At the DFT-PBEsol level, monoclinic HfZrO4 in Pc, monoclinic shows a shortest Hf–X distance (X in the first shell) of 2.026 angstrom and a longest Hf bond length in the first coordination shell of 2.217 angstrom.